First-principles data

| formula | space group | case | functional | remark | result | measured |
|---|---|---|---|---|---|---|
| TiCoGe2(100) surface | P4/nmm, #129 | 9.2 Å film | optPBE-vdW | - | WF 4.59 eV | - |
| Cs3RbLi4Si2O8 | P1, #1 | - | r²SCAN | - | D_calc 4.175 g/cm³; mean nearest-neighbor separation 1.994 Å; a-axis length 5.549 Å; cell parameter along the b axis 5.756 Å; lattice constant c 9.026 Å; average distance between Rb and its 5 nearest neighbours 2.973 Å | - |
| α′-CoFe | - | - | r²SCAN+rVV10 | - | DOS within ~0.4 eV of EF 0.418 states/eV per atom; spin polarization around the Fermi energy -36.57 %; maximum local spin moment 3.077 μB | ordered moment = 2.9 μB (for Fe, ordered alloy, neutron diffraction and magnetometer) |
| Zr3CuAl3Si2 | P31m, #157 | neutral Zr antisite on the Cu site (ZrCu), 54-atom cell, from the pure elements | TM | doubtful: it includes the strain energy of another functional's geometry | defect formation enthalpy ΔHf 3.18 eV | - |
| Nb4Ir4Ga2BiSb | I-4 | - | r²SCAN+rVV10 | - | cell volume per atom 19.1 A^3/atom | - |
| VNi2Ga | P63/mmc, #194 | neutral Ga vacancy defect (Va_{Ga}), 32-atom cell | PBEsol | - | DOS within ~0.4 eV of EF 0.836 states/eV per atom | - |
| RuZn2Si | P63/mmc | (10-10) surface, 6.9 Å film | r²SCAN | - | surface energy 1.93 J/m² | - |
| BaTiNiAs2 | I-4m2, #119 | neutral Ni antisite on the Ti site (NiTi), 25-atom cell, from the pure elements | MACE-MPA-0 (machine-learned potential) | - | defect formation enthalpy ΔHf 1.49 eV | - |
| MnGa2S2Se2 | C2 | Pb substituting for Ga (site 1 of 2), 1 in 10 | r²SCAN+rVV10 | - | total spin magnetic moment of the cell 24 μB; maximum local spin moment 4.386 μB | - |
| HfTiSi | - | (101) film, about 10 Å thick (on the ordered crystal's own axes) | HSE06 | - | WF 3.11 eV | - |
| Sr2AlGeAs | P-1 | Si substituting for Ge, 1 in 6 | SevenNet-l3i5 (machine-learned potential) | - | substitution energy E_sub 0.50 eV | - |
| Ca4O3F2 | C2/m | S substituting for O (6-fold site), 1 in 9 | r²SCAN | - | substitution energy E_sub 2.57 eV | - |
| Ca4RhPd3 | P4/mmm | neutral Rh-on-Pd antisite (site 2 of 3), 32-atom cell, from the pure elements | SevenNet-l3i5 (machine-learned potential) | - | defect formation enthalpy ΔHf 0.45 eV | - |
| Pb3Sn2S2Se3 | R3m | (11-20) surface, 4.2 Å film | HSE06 | - | conduction band minimum below the vacuum level 3.10 eV | - |
| Zr5Zn2Sn | Fmmm, #69 | neutral Zr vacancy defect (VZr) (11-fold site), 32-atom cell | LDA | - | DOS within ~0.4 eV of EF 1.257 states/eV per atom | - |
| V2WPd12 | I4/m, #87 | - | BEEF-vdW | - | DOS within ~0.4 eV of EF 0.968 states/eV per atom; formation energy referenced to the I4/m phases of VPd4 and WPd4 -0.702 meV/atom | - |